tetragonal copper(I) sulfide, positive charge carriers (holes) by HSE06 + SOC => maximum S²σ/τ at room temperature 22 ×10¹⁰ W/(m K² s), maximum S²σ/τ at 600 K 43 ×10¹⁰ W/(m K² s), maximum S²σ/τ at 900 K 58 ×10¹⁰ W/(m K² s)
V2Pd9In (space group P4/mmm) by r2SCAN + SOC => magnetocrystalline anisotropy coefficient -0.19 MJ/m³, magnetocrystalline anisotropy energy -0.11 meV per magnetic atom
TlMnIO6 (space group P312, no. 149) by r2SCAN + SOC => Mn orbital moment for magnetization along [0.05 0 1] -0.015 Bohr magnetons, Mn orbital moment for magnetization along [1 0 −0.03] -0.015 Bohr magnetons
Zn3MnO4 (space group Pmn2_1, no. 31) by r2SCAN + SOC => magnetocrystalline anisotropy coefficient 0.0099 MJ/m³, magnetocrystalline anisotropy energy 0.0061 meV per magnetic atom
α-alumina (space group R-3c, no. 167), Cl–Hf defect pair (Cl_O–Hf_Al) by r2SCAN (remark: Cl_O–Hf_Al(0) is lower with its parts further apart) => pairing energy (Cl_O⁺¹ + Hf_Al⁻¹ → (Cl_O–Hf_Al)⁰, positive means attraction) 0.76 eV
hexagonal strontium nickelate, positive charge carriers (holes) by HSE06 + SOC => Seebeck coefficient at room temperature and a carrier concentration of 1e+18 cm⁻³ 695 μV/K, Seebeck coefficient at room temperature and a carrier concentration of 1e+19 cm⁻³ 498 μV/K, Seebeck coefficient at room temperature and a carrier concentration of 1e+20 cm⁻³ 310 μV/K, Seebeck coefficient at room temperature and a carrier concentration of 1e+21 cm⁻³ 173 μV/K
Pbcn Mo2C(010) on Pmc21 ScAlN2(010) [wurtzite (10-10)] by r2SCAN+rVV10 => shortest interfacial contact distance 2.24 Å, interface dipole (ID) 1.83 eV
CrCoAlB2 (space group Amm2) by r2SCAN + SOC => μ_orb of Co (spins ∥ a) 0.025 Bohr magnetons, Co orbital moment for magnetization along [0 1 −0.28] 0.021 Bohr magnetons
BaRuV2O8 (space group C2/m, no. 12) by r2SCAN => hole eff. mass (b direction) 1.0 m_0, a-axis hole mass m_h,a 3.0 m_0
LaRhTeO6 (space group P-31c), electrons by HSE06 + SOC => Seebeck coefficient at room temperature and a carrier concentration of 1e+18 cm⁻³ -750 μV/K, Seebeck coefficient at room temperature and a carrier concentration of 1e+19 cm⁻³ -551 μV/K, Seebeck coefficient at room temperature and a carrier concentration of 1e+20 cm⁻³ -353 μV/K, Seebeck coefficient at room temperature and a carrier concentration of 1e+21 cm⁻³ -151 μV/K
PuRh2 (space group Fd-3m, no. 227) by r2SCAN => small-sphere absorption in water over the 400–700 nm range 12 μm²/μm³, small-sphere absorption in water over the 700–1350 nm range 3.2 μm²/μm³
strontianite (strontium carbonate), T = 300 K by r2SCAN => four-phonon share of heat-carrying phonon scattering in per cent 11, tunnelling contribution as a percentage of thermal conductivity 7
CaIrGe2 (space group Cmcm, no. 63), 193Ir Mössbauer effect by r2SCAN => quadrupolar splitting for Ir 1.71 mm/s, EFG tensor eigenvalue V_zz for Ir 10.0 ×10²¹ V/m², η_Q(Ir) 0.82
SrCu3Rh4O12 (space group Im-3) by HSE06 => calculated VBM–CBM gap 0.14 eV
PdPaI6 (space group C2/m, no. 12) by r2SCAN+rVV10 shifted to the HSE06 gap => α at 589 nm (direct transitions only) 6.3 per μm
Ag3Sn2Si3P6 (space group I-43m, no. 217), T = 300 K by r2SCAN => median group velocity of heat-carrying phonons 2.1 km s⁻¹